Computed values

| crystal | symmetry | method | result |
|---|---|---|---|
| Mo2O3 | R-3c | r²SCAN+U | ΔE to next VB (same spin) 0.09 eV |
| ZrCuAgZn | F-43m | r2SCAN | ε″ (interband, 3 eV) 9.2; ε″ (interband, 5 eV) 14 |